Within r²SCAN+SOC, the (100) surface of SrScIn (P4/nmm) (thickness t = 4.9 Å) is found to have a γ_surf of 0.84 J m⁻².
Ti3Si2Ge4 (C2) was studied in DFT (PBEsol), where its near-Fermi-level density of states (DOS, window half-width ≈ 0.4 eV) equals 0.436 states/eV per atom and its enthalpy of mixing ΔH_mix from the P6222 end members TiSi₂ and TiGe₂ equals 17.76 meV atom⁻¹.
Within DFT (r2SCAN), a neutral Ni vacancy in NbNiCuAl (F-43m) (32-atom cell) is found to have a near-Fermi-level density of states (DOS, window half-width ≈ 0.4 eV) of 0.507 states/eV per atom.
Within DFT (r2SCAN), AgAuSn (F4̄3m) is found to have a near-Fermi-level density of states (DOS, window half-width ≈ 0.2 eV) of 0.361 states/eV per atom and an average Fermi velocity of 11.45 10⁵ m/s.